monoclinic Al2B4As3PSb2 in Cm, No. 8, uniaxially strained by +3% along [010], zero transverse strain by PET-OMat-S (machine-learned potential) -> E_strain 8.136 meV per atom, σ_uniaxial (tensile > 0) 4.684 GPa
triclinic Li2HPS4 in P1, No. 1, -1% strain applied along the [100] axis by GGA-PBEsol -> E_strain 0.020 meV per atom, σ_uniaxial (tensile > 0) -0.037 GPa
rhombohedral Ga4Al3P6As in R3m, No. 160, -0.5% isotropic strain within the (10-10) plane by PET-OMAD-S (machine-learned potential) -> E_strain 0.508 meV per atom, ⟨σ∥⟩ (tension positive) -0.788 GPa
TiCo in Pm-3m, -2.4% uniaxial strain along [111] by GGA-PBEsol -> E_strain 4.571 meV per atom, σ_uniaxial (tensile > 0) -4.626 GPa